{"formula": "Bi2Cs", "sg": "Fd-3m", "case": "antimony substitutional on bismuth, x_Sb = 25%", "xc": "r2SCAN+D3(BJ)", "remark": "doubtful", "electronic density of states near the Fermi level (within about 0.4 eV) [states/eV per atom]": 0.558}
{"formula": "WSiC2", "sg": "P6_3mc", "case": "neutral missing silicon atom, 32 atoms per supercell", "xc": "DFT-PBE", "electronic density of states near the Fermi level (within about 0.4 eV) [states/eV per atom]": 0.343}
{"formula": "Ga4In2AsSb5", "sg": "Pm", "xc": "DFT-r2SCAN", "electronic density of states near the Fermi level (within about 0.4 eV) [states/eV per atom]": 0.048}
{"formula": "ordered Hf0.5Zr0.5TaSe4", "case": "nanosheet", "xc": "DFT-PBE", "remark": "doubtful", "electronic density of states near the Fermi level (within about 0.4 eV) [states/eV per atom]": 0.404}
{"formula": "NiRu3", "sg": "P-6m2", "case": "neutral missing nickel atom, +1% biaxial strain in the (0001) plane, 36-atom supercell", "xc": "DFT-PBE", "electronic density of states near the Fermi level (within about 0.4 eV) [states/eV per atom]": 1.078}
{"formula": "Pd2Hf", "sg": "I4/mmm", "case": "gold substitutional on palladium, 1 out of 18", "xc": "DFT-r2SCAN", "electronic density of states near the Fermi level (within about 0.4 eV) [states/eV per atom]": 0.466}
{"formula": "Hf4C3N", "sg": "Pm-3m", "case": "neutral missing hafnium atom (next to 6 C), 32 atoms per supercell", "xc": "DFT-PBE", "electronic density of states near the Fermi level (within about 0.4 eV) [states/eV per atom]": 0.247}
{"formula": "kotulskite (PdTe)", "sg": "P6_3/mmc", "xc": "DFT-PBE", "electronic density of states near the Fermi level (within about 0.4 eV) [states/eV per atom]": 0.513}
{"formula": "NbHfCN", "sg": "R3m", "case": "molybdenum substitutional on niobium, 1 out of 7", "xc": "DFT-PBE", "electronic density of states near the Fermi level (within about 0.4 eV) [states/eV per atom]": 0.330}
{"formula": "AlV3", "sg": "Fm-3m", "xc": "DFT-PBEsol", "electronic density of states near the Fermi level (within about 0.4 eV) [states/eV per atom]": 1.148}
{"formula": "alpha-ZrSi", "sg": "Pnma", "case": "neutral silicon interstitial, 32 atoms per supercell", "xc": "DFT-r2SCAN", "electronic density of states near the Fermi level (within about 0.4 eV) [states/eV per atom]": 0.331}
{"formula": "Ta5NbN6", "sg": "Pm", "case": "neutral Nb-on-Ta antisite (site 4 of 5), 24-atom cell", "xc": "DFT-PBEsol", "electronic density of states near the Fermi level (within about 0.4 eV) [states/eV per atom]": 0.116}
{"formula": "Ti4PtAl7", "sg": "Pmmm", "case": "neutral Ti vacancy (next to 10 Al and 2 Ti), 24-atom cell", "xc": "DFT-PBE", "electronic density of states near the Fermi level (within about 0.4 eV) [states/eV per atom]": 0.609}
{"formula": "ordered Sn0.25Si0.25Ge0.5", "sg": "P-4m2", "case": "gallium substitutional on silicon, x_Ga = 25%", "xc": "DFT-r2SCAN", "electronic density of states near the Fermi level (within about 0.4 eV) [states/eV per atom]": 0.183}
{"formula": "MoHfSi2C4", "sg": "P3m1", "case": "neutral missing carbon atom (next to 1 Mo and 3 Si), 32 atoms per supercell", "xc": "DFT (LDA)", "remark": "doubtful", "electronic density of states near the Fermi level (within about 0.4 eV) [states/eV per atom]": 0.237}
{"formula": "AuSrSi3", "sg": "I4mm", "case": "neutral missing silicon atom (4-fold site), biaxially strained by +0.75% in the (001) plane (ordered-cell indices), supercell of 25 atoms", "xc": "DFT-PBEsol", "electronic density of states near the Fermi level (within about 0.4 eV) [states/eV per atom]": 0.318}
{"formula": "Ga3Mg", "sg": "P6_3/mmc", "case": "neutral missing magnesium atom, 24 atoms per supercell", "xc": "DFT (LDA)", "remark": "doubtful", "electronic density of states near the Fermi level (within about 0.4 eV) [states/eV per atom]": 0.409}
{"formula": "Zr6MnTe2", "sg": "P-62m", "xc": "DFT-r2SCAN", "electronic density of states near the Fermi level (within about 0.4 eV) [states/eV per atom]": 0.675, "spin polarisation near the Fermi level [%]": -11.18, "maximum site-projected spin moment [μB]": 2.787}
{"formula": "CrMo3", "sg": "Fm-3m", "xc": "DFT-PBE", "electronic density of states near the Fermi level (within about 0.4 eV) [states/eV per atom]": 0.702, "G_VRH [GPa]": 117.1, "E_Hill [GPa]": 304.7, "ω_max(Γ) of the simulation cell [cm-1]": 236.3, "direction-averaged Drude plasma frequency [eV]": 5.834, "mean ρ_0 × λ over crystal directions [10⁻¹⁶ Ω m²]": 7.397}
{"formula": "GaAlNAs", "sg": "R3m", "case": "neutral Al-on-Ga antisite, 28-atom cell", "xc": "r2SCAN+rVV10", "electronic density of states near the Fermi level (within about 0.4 eV) [states/eV per atom]": 0.119}
{"formula": "ScCsBr2Cl", "sg": "P4/mmm", "xc": "SCAN", "electronic density of states near the Fermi level (within about 0.4 eV) [states/eV per atom]": 0.567}
{"formula": "BaEuSi4", "sg": "P-3m1", "case": "neutral Ba vacancy, 24-atom cell", "xc": "DFT-r2SCAN", "electronic density of states near the Fermi level (within about 0.4 eV) [states/eV per atom]": 0.689, "spin polarisation near the Fermi level [%]": 48.93, "maximum site-projected spin moment [μB]": 6.741}
{"formula": "PdPt3GeSi3", "sg": "Pm", "xc": "LAK", "electronic density of states near the Fermi level (within about 0.4 eV) [states/eV per atom]": 0.242}
{"formula": "NbN", "sg": "Amm2", "case": "under -1.2% of biaxial strain in the (10-10) plane", "xc": "DFT-PBEsol", "electronic density of states near the Fermi level (within about 0.4 eV) [states/eV per atom]": 0.134}